Computed values

Calculations on a film of orthorhombic OsAs2(010) on cubic Si(110), fit 2 with r2SCAN+rVV10 yield a work of separation of 2.69 J/m², a shortest distance across of 2.37 Å and an interface dipole of -0.379 eV.
With r2SCAN+rVV10, we obtain for a film of cubic ZrRh3(111) on hexagonal Ru(0001) a work of separation of 5.56 J/m², a shortest distance across of 2.63 Å and a contact potential of -0.542 eV.